Computed values

BaYAgTe$_{2}$S (Cmcm, No. 63), T/K = 300 by r2SCAN+rVV10 -> phonon thermal conductivity 1.9 W m-1 K-1, lattice thermal conductivity κ$_{pure}$ of isotopically pure material 1.9 W m-1 K-1, κ$_{L}$ at 100 nm grain size 1.4 W m-1 K-1, phonon thermal diffusivity 1.4 mm²/s, constant-volume volumetric heat capacity ρc_v 1.38 MJ/(m³ K), anharmonic phonon line width in % of frequency (heat-capacity-weighted average) 2.6
LiYCu2P2 (P-3m1), electrons by HSE06 with spin–orbit coupling -> S (900 K, doping 1e+18 cm⁻³) -22 μV/K, S (900 K, doping 1e+19 cm⁻³) -23 μV/K, S (900 K, doping 1e+20 cm⁻³) -33 μV/K, S (900 K, doping 1e+21 cm⁻³) -48 μV/K